Relaxed structures from a DFT study of C on O's site next to Y on Hf's site in HfZrO4 (Pc)

They can include metastable forms and reference structures, such as a clean host or a free molecule. Learned potentials proposed many of the starting structures, and made any amorphous part.

A periodic cell (CHf23O95YZr24, charge +1), relaxed in HSE06:
144
Lattice="-5.2703 -10.0914 5.0721 -5.2277 5.0457 -10.1443 5.2845 -5.0457 -10.1443" pbc="T T T"
Zr -0.111 -1.182 -17.751
O -1.431 -4.934 -16.502
O -1.362 0.258 -16.483
O -0.697 -2.066 -16.003
Hf -2.422 -6.244 -15.191
Y 0.139 -3.887 -15.23
Hf -2.385 -1.151 -15.241
O -3.795 -0.197 -13.952
O -1.226 0.252 -13.96
O -3.806 -5.228 -13.946
O -1.227 -4.938 -13.868
O -1.689 -2.261 -13.497
O -4.524 -7.911 -13.405
O -1.892 -7.273 -13.415
O -4.459 -2.845 -13.406
Zr -2.761 -8.922 -12.677
Zr -0.152 -6.283 -12.66
Zr -5.373 -6.219 -12.676
Zr 2.609 -4.252 -12.706
Zr -2.733 -3.875 -12.679
Zr -2.767 1.198 -12.685
C 1.562 -2.428 -12.603
Zr -0.188 -1.036 -12.62
O -4.001 -10.263 -11.412
O -1.386 -9.893 -11.394
O 1.262 -5.269 -11.387
O -3.994 -5.226 -11.41
O -1.375 -4.874 -11.373
O -3.997 -0.185 -11.413
O -1.39 0.215 -11.377
O 3.941 -4.927 -11.332
O 1.909 -2.728 -11.193
O -3.335 -7.896 -10.87
O -5.954 -7.201 -10.869
O -3.304 -2.852 -10.873
O -5.946 -2.192 -10.87
O -0.694 -2.201 -10.887
O -3.338 2.208 -10.891
O -0.701 -7.256 -10.842
Hf -2.493 -11.228 -10.179
Hf -5.075 -8.89 -10.156
Hf 0.154 -3.905 -10.155
Hf 0.187 -8.95 -10.116
Hf 2.839 -6.285 -10.094
Hf -2.439 -6.235 -10.131
Hf -5.047 -3.867 -10.146
Hf -2.425 -1.183 -10.118
Hf -5.042 1.149 -10.13
O -3.866 -10.233 -8.898
O -3.801 -5.224 -8.876
O 1.447 -5.214 -8.891
O -6.43 -4.853 -8.882
O -1.169 -4.867 -8.873
O 4.068 -4.867 -8.861
O -3.797 -0.175 -8.895
O -6.432 0.169 -8.874
O -1.157 0.163 -8.866
O -1.204 -10.017 -8.849
O 0.776 -2.818 -8.475
O -4.551 -7.895 -8.335
O 0.702 -7.938 -8.323
O -7.184 -7.196 -8.331
O -1.907 -7.237 -8.333
O 3.34 -7.238 -8.33
O -4.529 -2.868 -8.338
O -7.192 -2.19 -8.337
O -1.891 -2.189 -8.331
O -4.533 2.17 -8.332
O -2.392 -12.291 -8.169
Zr -2.802 -8.889 -7.587
Zr 2.485 -8.927 -7.599
Zr -5.406 -6.209 -7.605
Zr -0.133 -6.239 -7.602
Zr -8.034 -3.865 -7.598
Zr -2.77 -3.868 -7.597
Zr 2.498 -3.851 -7.619
Zr -5.395 -1.198 -7.592
Zr -0.11 -1.181 -7.611
Zr -2.768 1.174 -7.582
Zr -0.119 -11.253 -7.524
O 1.251 -5.228 -6.354
O -3.951 -0.271 -6.387
O 1.199 -10.263 -6.319
O -4.035 -10.178 -6.275
O -1.405 -9.876 -6.314
O -9.269 -5.232 -6.323
O -4.029 -5.229 -6.332
O -1.384 -4.866 -6.343
O -6.664 -4.847 -6.33
O -1.361 0.191 -6.332
O -0.741 -12.277 -5.78
O -3.331 -7.86 -5.782
O 1.94 -7.904 -5.791
O -5.966 -7.214 -5.792
O -0.69 -7.211 -5.784
O -3.322 -2.906 -5.766
O -8.623 -2.841 -5.812
O 1.902 -2.834 -5.835
O -5.956 -2.202 -5.776
O -0.71 -2.217 -5.829
O -3.302 2.217 -5.802
Hf 0.187 -13.963 -5.054
Hf -7.697 -6.223 -5.065
Hf -2.439 -6.196 -5.063
Hf -5.077 -3.888 -5.054
Hf 0.193 -3.892 -5.093
Hf -2.435 -1.214 -5.123
Hf -2.429 -11.18 -5.046
Hf -5.072 -8.858 -5.017
Hf 0.202 -8.874 -5.048
O -3.796 -10.231 -3.776
O -1.186 -9.892 -3.801
O -9.076 -5.218 -3.811
O -3.822 -5.242 -3.789
O -6.452 -4.884 -3.795
O -1.193 -4.843 -3.806
O -3.858 -0.282 -3.813
O -1.142 0.108 -3.836
O -1.915 -12.265 -3.313
O -7.163 -7.238 -3.266
O -1.896 -7.219 -3.269
O 0.712 -2.882 -3.302
O -4.544 -7.9 -3.214
O -4.562 -2.912 -3.233
O -1.936 -2.15 -3.218
Zr -2.762 -8.882 -2.502
Zr -5.418 -6.221 -2.502
Zr -0.148 -6.211 -2.532
Zr -2.782 -3.863 -2.52
Zr -0.094 -1.238 -2.504
O -4.022 -10.278 -1.255
O -1.397 -9.894 -1.262
O -1.403 -4.871 -1.262
O -4.038 -5.243 -1.239
O -3.351 -7.902 -0.693
O -3.362 -2.891 -0.689
O -0.721 -2.232 -0.715
O -6.001 -7.211 -0.642
Hf -2.457 -11.252 0
Hf -5.081 -8.914 -0.013
Hf -2.448 -6.217 0.011
O -3.826 -10.25 1.273
O -3.839 -5.242 1.289
O -4.699 -7.92 1.842

A periodic cell (CHf23O95YZr24, charge -1), relaxed in HSE06:
144
Lattice="-5.2703 -10.0914 5.0721 -5.2277 5.0457 -10.1443 5.2845 -5.0457 -10.1443" pbc="T T T"
Zr -0.112 -1.191 -17.745
O -1.378 -4.864 -16.467
O -1.374 0.136 -16.487
O -0.677 -2.192 -15.921
Hf -2.427 -6.22 -15.187
Hf 0.2 -3.876 -15.201
Hf -2.431 -1.176 -15.204
O -3.809 -5.211 -13.946
O -1.183 -4.849 -13.931
O -3.781 -0.148 -13.94
O -1.203 0.266 -13.946
O -4.518 -7.917 -13.403
O -1.902 -7.211 -13.377
O 0.723 -2.869 -13.395
O -4.518 -2.848 -13.441
O -1.891 -2.153 -13.4
Zr -2.747 -8.908 -12.656
Zr -5.378 -6.224 -12.673
Zr -0.139 -6.208 -12.657
Zr 2.487 -3.856 -12.673
Zr -0.141 -1.163 -12.691
Zr -2.781 1.24 -12.657
Zr -2.787 -3.851 -12.636
O -4.009 -10.285 -11.414
O -1.381 -9.901 -11.377
O -3.962 -5.314 -11.405
O 1.253 -5.228 -11.395
O 3.884 -4.85 -11.406
O -1.366 -4.833 -11.382
O -3.987 -0.112 -11.44
O -1.382 0.2 -11.418
O -6.014 -7.314 -10.961
O 1.943 -2.862 -10.86
O -3.319 -2.81 -10.91
O -0.665 -2.16 -10.856
O -5.982 -2.111 -10.927
O -3.319 2.209 -10.857
O -3.314 -7.925 -10.836
O -0.692 -7.224 -10.847
Hf -5.065 -8.913 -10.174
Hf -2.435 -1.177 -10.169
Hf -2.434 -11.274 -10.14
Hf 0.199 -8.911 -10.132
Hf -2.432 -6.205 -10.13
Hf 2.841 -6.215 -10.139
Hf 0.205 -3.863 -10.134
Hf -5.071 1.181 -10.133
Y -5.172 -3.953 -9.996
O -3.829 -10.304 -8.889
O -1.179 -9.922 -8.875
O 1.47 -5.225 -8.872
O -1.141 -4.873 -8.862
O 4.092 -4.872 -8.876
O -3.819 -0.197 -8.892
O -6.447 0.146 -8.864
O -1.191 0.193 -8.881
O -3.696 -5.247 -8.76
C -6.618 -5.434 -8.701
O -4.546 -7.966 -8.365
O -7.086 -2.329 -8.419
O -1.902 -2.172 -8.364
O -1.915 -12.259 -8.322
O 0.725 -7.929 -8.329
O -1.896 -7.25 -8.331
O 3.356 -7.237 -8.341
O -7.159 -6.826 -8.264
O 0.722 -2.871 -8.324
O -4.546 2.159 -8.325
O -4.493 -2.877 -8.124
Zr -0.126 -11.289 -7.609
Zr -2.761 -8.935 -7.628
Zr 2.49 -8.919 -7.602
Zr -0.135 -6.242 -7.603
Zr -8.034 -3.965 -7.611
Zr 2.505 -3.872 -7.601
Zr -5.398 -1.198 -7.571
Zr -0.164 -1.19 -7.626
Zr -2.777 1.178 -7.608
Zr -2.73 -3.835 -7.55
Zr -5.17 -6.296 -7.437
O -4.014 -10.274 -6.348
O 1.232 -10.283 -6.329
O -1.395 -9.905 -6.343
O 1.23 -5.272 -6.327
O -9.27 -5.238 -6.336
O -1.358 -4.863 -6.309
O -4.022 -0.182 -6.33
O -1.405 0.185 -6.338
O -3.946 -5.177 -6.222
O -6.608 -4.815 -6.2
O -3.379 -7.848 -5.858
O -0.695 -12.279 -5.795
O 1.925 -7.906 -5.8
O -0.719 -7.243 -5.794
O -8.578 -2.857 -5.76
O 1.912 -2.947 -5.787
O -0.703 -2.188 -5.801
O -3.339 2.178 -5.781
O -5.984 -7.27 -5.723
O -3.301 -2.852 -5.694
O -5.948 -2.14 -5.73
Hf 0.207 -13.952 -5.063
Hf -2.432 -11.271 -5.082
Hf -5.068 -8.945 -5.067
Hf 0.187 -8.92 -5.078
Hf 0.187 -3.893 -5.07
Hf -2.445 -1.155 -5.055
Hf -7.674 -6.199 -5.043
Hf -2.424 -6.209 -5.048
Hf -5.074 -3.838 -5.02
O -3.825 -10.275 -3.83
O -1.196 -9.911 -3.831
O -9.073 -5.225 -3.8
O -3.817 -5.228 -3.753
O -1.191 -4.859 -3.782
O -3.847 -0.186 -3.797
O -1.25 0.218 -3.804
O -6.437 -4.86 -3.735
O -1.936 -12.277 -3.292
O -4.558 -7.913 -3.28
O -1.923 -7.227 -3.286
O 0.741 -2.846 -3.263
O -7.194 -7.211 -3.222
O -4.562 -2.862 -3.202
O -1.911 -2.16 -3.244
Zr -2.793 -8.897 -2.563
Zr -5.402 -6.229 -2.506
Zr -0.156 -6.24 -2.505
Zr -2.785 -3.853 -2.512
Zr -0.176 -1.154 -2.544
O -4.08 -10.258 -1.313
O -1.479 -9.948 -1.34
O -4.034 -5.228 -1.233
O -1.413 -4.807 -1.242
O -3.367 -7.911 -0.745
O -5.984 -7.223 -0.705
O -3.347 -2.851 -0.697
O -0.707 -2.172 -0.708
Hf -2.548 -11.247 -0.154
Hf -5.104 -8.917 -0.002
Hf -2.44 -6.238 -0.005
O -3.974 -10.307 1.209
O -3.83 -5.246 1.287
O -4.556 -7.922 1.798

A periodic cell (CHf23O95YZr24, charge -2, net moment 1 μB), relaxed in HSE06:
144
Lattice="-5.2703 -10.0914 5.0721 -5.2277 5.0457 -10.1443 5.2845 -5.0457 -10.1443" pbc="T T T"
Zr -0.123 -1.183 -17.746
O -1.428 -4.937 -16.522
O -1.371 0.26 -16.48
O -0.728 -2.076 -16.003
Hf -2.434 -6.228 -15.21
Y 0.19 -3.854 -15.166
Hf -2.408 -1.157 -15.229
O -1.177 0.197 -13.955
O -3.851 -5.254 -13.95
O -1.315 -4.901 -13.898
O -3.798 -0.182 -13.943
O -4.543 -7.925 -13.406
O -1.909 -7.273 -13.431
O -4.521 -2.877 -13.406
O -1.882 -2.185 -13.427
O 0.799 -2.769 -13.277
Zr -2.762 -8.924 -12.679
Zr -5.379 -6.226 -12.674
Zr -0.161 -6.222 -12.672
Zr -2.761 -3.879 -12.688
Zr 2.495 -3.867 -12.659
Zr -0.136 -1.162 -12.661
Zr -2.755 1.186 -12.683
O -4.021 -10.244 -11.416
O -1.376 -9.904 -11.41
O -4 -5.224 -11.402
O 3.897 -4.871 -11.398
O -1.378 -4.848 -11.375
O -4.005 -0.184 -11.421
O -1.39 0.201 -11.397
O 1.255 -5.256 -11.322
O -3.318 -7.888 -10.866
O -3.315 -2.853 -10.857
O -5.935 -2.184 -10.868
O -3.321 2.189 -10.879
O -5.926 -7.203 -10.842
O -0.696 -7.235 -10.774
O 1.945 -2.872 -10.766
O -0.692 -2.173 -10.838
Hf -5.059 1.174 -10.156
Hf -2.419 -11.268 -10.146
Hf -5.055 -8.908 -10.147
Hf 0.21 -8.92 -10.142
Hf -2.42 -6.218 -10.123
Hf 2.82 -6.215 -10.142
Hf -5.045 -3.862 -10.137
Hf 0.204 -3.871 -10.127
Hf -2.429 -1.171 -10.138
O -3.802 -10.247 -8.889
O -1.173 -9.888 -8.869
O -3.804 -5.218 -8.868
O -6.42 -4.863 -8.877
O -1.181 -4.857 -8.855
O 4.064 -4.861 -8.88
O -3.818 -0.168 -8.914
O -6.435 0.184 -8.89
O -1.178 0.173 -8.886
O 1.442 -5.236 -8.839
O -1.878 -12.264 -8.368
O -7.154 -2.191 -8.357
O -4.543 2.185 -8.365
O -4.538 -7.91 -8.327
O 0.707 -7.928 -8.314
O -7.163 -7.212 -8.328
O -1.929 -7.201 -8.293
O 3.333 -7.225 -8.343
O -4.533 -2.867 -8.326
O 0.707 -2.875 -8.306
O -1.922 -2.164 -8.316
Zr -0.147 -11.28 -7.612
Zr -2.767 -8.909 -7.602
Zr 2.486 -8.913 -7.601
Zr -5.389 -6.221 -7.602
Zr -0.137 -6.229 -7.6
Zr -8.014 -3.861 -7.605
Zr -2.768 -3.856 -7.581
Zr 2.484 -3.854 -7.603
Zr -5.392 -1.171 -7.594
Zr -0.135 -1.175 -7.599
Zr -2.772 1.186 -7.611
O -3.938 -0.248 -6.406
O -4.021 -10.27 -6.326
O 1.206 -10.275 -6.328
O -1.403 -9.909 -6.331
O -9.273 -5.239 -6.34
O -4.025 -5.239 -6.324
O 1.235 -5.231 -6.321
O -6.648 -4.864 -6.333
O -1.39 -4.868 -6.327
O -1.344 0.231 -6.349
O -3.283 2.269 -5.904
O -0.712 -12.282 -5.792
O -3.33 -7.909 -5.778
O 1.923 -7.912 -5.779
O -5.955 -7.237 -5.801
O -0.701 -7.234 -5.784
O -8.604 -2.867 -5.802
O -3.32 -2.901 -5.757
O 1.942 -2.861 -5.774
O -5.965 -2.206 -5.792
O -0.664 -2.199 -5.817
Hf 0.182 -13.976 -5.08
Hf -2.444 -11.269 -5.06
Hf -5.073 -8.913 -5.062
Hf 0.178 -8.923 -5.072
Hf -7.693 -6.224 -5.076
Hf -2.44 -6.221 -5.07
Hf 0.187 -3.866 -5.068
Hf -2.445 -1.149 -5.111
Hf -5.067 -3.862 -5.038
O -3.826 -10.275 -3.802
O -1.209 -9.902 -3.802
O -3.816 -5.262 -3.803
O -9.075 -5.225 -3.821
O -6.458 -4.89 -3.812
O -1.19 -4.874 -3.812
O -1.128 0.161 -3.811
C -3.829 -0.306 -3.716
O -4.547 -7.926 -3.254
O -7.152 -7.235 -3.297
O -1.917 -7.226 -3.262
O 0.714 -2.87 -3.27
O -1.908 -2.202 -3.264
O -1.927 -12.245 -3.235
O -4.607 -2.986 -3.164
Zr -2.775 -8.912 -2.531
Zr -5.402 -6.227 -2.531
Zr -0.149 -6.225 -2.539
Zr -2.795 -3.854 -2.532
Zr -0.158 -1.185 -2.537
O -4.013 -10.283 -1.26
O -1.394 -9.894 -1.259
O -4.022 -5.251 -1.251
O -1.402 -4.868 -1.269
O -3.324 -7.912 -0.722
O -5.932 -7.208 -0.71
O -3.334 -2.878 -0.693
O -0.726 -2.191 -0.725
Hf -2.444 -11.261 0.003
Hf -5.073 -8.916 0.001
Hf -2.449 -6.219 -0.002
O -3.805 -10.264 1.265
O -3.831 -5.235 1.274
O -4.549 -7.912 1.812

A periodic cell (CHf23O95YZr24, charge +1), relaxed in DD-r2SCAN (20.5% exact exchange):
144
Lattice="-5.2573 -10.0683 5.0593 -5.2122 5.0342 -10.1186 5.2723 -5.0342 -10.1186" pbc="T T T"
Zr -0.11 -1.177 -17.71
O -1.423 -4.922 -16.462
O -1.35 0.262 -16.444
O -0.689 -2.053 -15.954
Hf -2.416 -6.228 -15.154
Y 0.139 -3.875 -15.191
Hf -2.379 -1.147 -15.205
O -3.803 -5.224 -13.915
O -3.79 -0.207 -13.92
O -1.229 0.256 -13.93
O -1.23 -4.923 -13.837
O -1.688 -2.251 -13.458
O -4.521 -7.906 -13.361
O -1.896 -7.246 -13.37
O -4.456 -2.85 -13.364
Zr 2.608 -4.244 -12.678
Zr -2.759 1.194 -12.652
Zr -2.752 -8.905 -12.646
Zr -0.15 -6.269 -12.629
Zr -5.358 -6.205 -12.645
Zr -2.726 -3.868 -12.648
C 1.562 -2.425 -12.569
Zr -0.184 -1.029 -12.591
O -3.983 -10.244 -11.385
O -1.374 -9.869 -11.365
O 1.268 -5.261 -11.359
O -3.976 -5.218 -11.381
O -3.978 -0.189 -11.383
O -1.363 -4.86 -11.347
O 3.941 -4.913 -11.307
O -1.38 0.22 -11.349
O 1.902 -2.727 -11.153
O -0.69 -2.192 -10.851
O -3.326 2.198 -10.85
O -3.322 -7.883 -10.829
O -5.934 -7.181 -10.828
O -0.695 -7.235 -10.802
O -3.293 -2.85 -10.834
O -5.926 -2.183 -10.83
Hf -2.484 -11.201 -10.152
Hf -5.062 -8.873 -10.132
Hf 0.186 -8.933 -10.092
Hf 2.831 -6.269 -10.071
Hf -2.433 -6.218 -10.108
Hf -5.034 -3.861 -10.12
Hf 0.155 -3.897 -10.131
Hf -2.42 -1.178 -10.093
Hf -5.03 1.143 -10.105
O -3.862 -10.217 -8.879
O -3.799 -5.219 -8.857
O 1.434 -5.21 -8.872
O -6.421 -4.836 -8.862
O -1.174 -4.847 -8.855
O -3.798 -0.185 -8.875
O -6.426 0.177 -8.856
O -1.21 -9.982 -8.828
O 4.047 -4.848 -8.845
O -1.164 0.17 -8.848
O 0.767 -2.821 -8.445
O -4.548 -7.89 -8.304
O 0.69 -7.932 -8.292
O -7.173 -7.17 -8.3
O -1.912 -7.206 -8.301
O 3.32 -7.21 -8.299
O -4.525 -2.873 -8.306
O -7.179 -2.175 -8.307
O -1.893 -2.173 -8.301
O -4.531 2.152 -8.298
O -2.37 -12.252 -8.136
Zr -2.792 -8.87 -7.57
Zr 2.476 -8.91 -7.583
Zr -5.39 -6.194 -7.587
Zr -0.132 -6.224 -7.585
Zr -8.012 -3.858 -7.581
Zr -2.761 -3.861 -7.58
Zr 2.491 -3.844 -7.6
Zr -5.381 -1.194 -7.574
Zr -0.111 -1.176 -7.592
Zr -2.76 1.169 -7.564
Zr -0.126 -11.232 -7.511
O -3.933 -0.277 -6.37
O -4.019 -10.157 -6.259
O 1.198 -10.247 -6.306
O -1.397 -9.853 -6.298
O -9.235 -5.224 -6.308
O -4.011 -5.222 -6.317
O 1.254 -5.22 -6.338
O -1.372 -4.853 -6.328
O -6.638 -4.833 -6.315
O -1.35 0.193 -6.318
O -0.74 -12.247 -5.752
O 1.937 -7.892 -5.765
O -3.321 -7.847 -5.754
O -5.947 -7.193 -5.765
O -0.686 -7.193 -5.758
O -8.597 -2.841 -5.784
O 1.899 -2.832 -5.807
O -0.705 -2.21 -5.804
O -3.284 2.205 -5.772
O -3.309 -2.906 -5.737
O -5.938 -2.193 -5.749
Hf -7.678 -6.207 -5.053
Hf -2.434 -6.18 -5.052
Hf 0.191 -3.887 -5.081
Hf -2.429 -1.211 -5.111
Hf 0.186 -13.933 -5.043
Hf -2.427 -11.155 -5.034
Hf 0.199 -8.859 -5.039
Hf -5.06 -8.84 -5.005
Hf -5.065 -3.883 -5.044
O -3.796 -10.215 -3.77
O -1.192 -9.862 -3.795
O -9.062 -5.215 -3.805
O -3.822 -5.239 -3.784
O -6.444 -4.866 -3.789
O -1.199 -4.825 -3.8
O -3.852 -0.287 -3.804
O -1.142 0.108 -3.834
O -1.919 -12.226 -3.294
O 0.699 -2.889 -3.283
O -4.543 -7.895 -3.194
O -7.154 -7.21 -3.246
O -1.902 -7.191 -3.25
O -4.559 -2.917 -3.216
O -1.94 -2.133 -3.196
Zr -2.755 -8.864 -2.497
Zr -5.403 -6.205 -2.497
Zr -0.148 -6.198 -2.526
Zr -2.775 -3.857 -2.515
Zr -0.091 -1.235 -2.499
O -4.004 -10.259 -1.252
O -1.387 -9.869 -1.259
O -1.392 -4.856 -1.259
O -4.02 -5.235 -1.238
O -3.339 -7.89 -0.678
O -3.351 -2.889 -0.674
O -0.716 -2.222 -0.697
O -5.979 -7.189 -0.624
Hf -2.453 -11.225 -0.001
Hf -5.068 -8.896 -0.013
Hf -2.445 -6.201 0.01
O -3.824 -10.237 1.267
O -3.842 -5.241 1.281
O -4.693 -7.918 1.849

A periodic cell (CHf23O95YZr24, charge -1), relaxed in DD-r2SCAN (20.5% exact exchange):
144
Lattice="-5.2573 -10.0683 5.0593 -5.2122 5.0342 -10.1186 5.2723 -5.0342 -10.1186" pbc="T T T"
Zr -0.107 -1.187 -17.707
O -1.359 0.137 -16.45
O -1.362 -4.85 -16.432
O -0.668 -2.184 -15.874
Hf -2.417 -6.203 -15.155
Hf 0.203 -3.87 -15.169
Hf -2.421 -1.172 -15.171
O -3.804 -5.207 -13.92
O -1.185 -4.83 -13.905
O -3.774 -0.153 -13.913
O -1.202 0.269 -13.921
O -4.51 -7.909 -13.366
O -4.51 -2.851 -13.404
O 0.716 -2.874 -13.357
O -1.891 -2.139 -13.362
O -1.903 -7.183 -13.339
Zr -0.136 -1.16 -12.665
Zr -2.736 -8.888 -12.63
Zr -5.361 -6.209 -12.649
Zr -0.135 -6.192 -12.632
Zr -2.776 -3.845 -12.611
Zr 2.485 -3.848 -12.647
Zr -2.763 1.243 -12.635
O -3.988 -10.265 -11.39
O -1.366 -9.875 -11.355
O -3.942 -5.307 -11.383
O 1.261 -5.22 -11.372
O -1.352 -4.819 -11.359
O 3.884 -4.834 -11.382
O -3.965 -0.115 -11.415
O -1.366 0.206 -11.396
O -5.996 -7.299 -10.934
O -3.303 -2.808 -10.876
O -5.958 -2.098 -10.896
O -3.298 -7.91 -10.801
O -0.683 -7.204 -10.813
O 1.943 -2.858 -10.826
O -0.657 -2.15 -10.82
O -3.303 2.201 -10.823
Hf -5.05 -8.896 -10.155
Hf -2.428 -1.17 -10.151
Hf -2.425 -11.246 -10.122
Hf 0.202 -8.894 -10.114
Hf -2.422 -6.189 -10.109
Hf 2.835 -6.198 -10.12
Hf 0.206 -3.856 -10.113
Hf -5.054 1.176 -10.115
Y -5.153 -3.94 -9.978
O -3.823 -10.287 -8.876
O -1.179 -9.893 -8.863
O 1.461 -5.22 -8.857
O 4.076 -4.853 -8.862
O -3.815 -0.205 -8.878
O -6.435 0.154 -8.852
O -1.194 0.201 -8.869
O -1.14 -4.854 -8.847
C -6.598 -5.423 -8.688
O -3.686 -5.241 -8.746
O -7.069 -2.315 -8.398
O -1.916 -12.22 -8.296
O -4.54 -7.958 -8.341
O 0.718 -7.922 -8.305
O -1.894 -7.224 -8.306
O 3.341 -7.208 -8.315
O 0.715 -2.876 -8.298
O -1.904 -2.155 -8.339
O -4.54 2.142 -8.3
O -7.148 -6.815 -8.239
O -4.488 -2.883 -8.092
Zr -0.122 -11.262 -7.597
Zr -2.75 -8.917 -7.616
Zr 2.487 -8.9 -7.59
Zr -0.13 -6.227 -7.59
Zr -8.008 -3.956 -7.596
Zr 2.502 -3.865 -7.587
Zr -5.381 -1.192 -7.56
Zr -0.161 -1.184 -7.615
Zr -2.767 1.174 -7.595
Zr -2.716 -3.828 -7.536
Zr -5.154 -6.281 -7.421
O -3.992 -10.254 -6.338
O 1.24 -10.263 -6.319
O -1.381 -9.879 -6.334
O 1.236 -5.263 -6.317
O -9.236 -5.23 -6.324
O -1.345 -4.851 -6.299
O -4 -0.186 -6.32
O -1.391 0.189 -6.329
O -3.926 -5.166 -6.213
O -6.582 -4.802 -6.192
O -0.688 -12.247 -5.773
O 1.925 -7.892 -5.78
O -3.367 -7.833 -5.839
O -0.711 -7.224 -5.773
O 1.913 -2.946 -5.764
O -0.696 -2.179 -5.781
O -3.325 2.169 -5.759
O -5.963 -7.248 -5.699
O -8.55 -2.855 -5.74
O -3.285 -2.85 -5.669
O -5.927 -2.131 -5.708
Hf 0.207 -13.923 -5.056
Hf -2.424 -11.242 -5.077
Hf -5.053 -8.926 -5.062
Hf 0.189 -8.902 -5.072
Hf 0.187 -3.885 -5.063
Hf -7.653 -6.181 -5.036
Hf -2.415 -6.194 -5.04
Hf -5.058 -3.83 -5.015
Hf -2.437 -1.149 -5.049
O -3.822 -10.259 -3.83
O -1.2 -9.88 -3.83
O -9.056 -5.22 -3.799
O -3.814 -5.223 -3.753
O -1.193 -4.84 -3.782
O -3.842 -0.193 -3.796
O -1.251 0.225 -3.804
O -6.426 -4.841 -3.735
O -1.938 -12.238 -3.281
O -4.552 -7.906 -3.269
O -1.924 -7.198 -3.273
O -7.182 -7.182 -3.208
O -4.557 -2.866 -3.189
O 0.73 -2.849 -3.25
O -1.914 -2.142 -3.23
Zr -2.783 -8.878 -2.563
Zr -5.385 -6.213 -2.507
Zr -0.15 -6.22 -2.507
Zr -2.775 -3.844 -2.514
Zr -0.172 -1.15 -2.543
O -4.061 -10.237 -1.317
O -1.468 -9.924 -1.34
O -4.014 -5.219 -1.237
O -1.399 -4.79 -1.247
O -3.352 -7.896 -0.737
O -5.963 -7.203 -0.697
O -3.332 -2.849 -0.689
O -0.7 -2.162 -0.698
Hf -2.539 -11.224 -0.16
Hf -5.089 -8.899 -0.009
Hf -2.433 -6.22 -0.014
O -3.967 -10.291 1.196
O -3.825 -5.242 1.274
O -4.55 -7.915 1.798
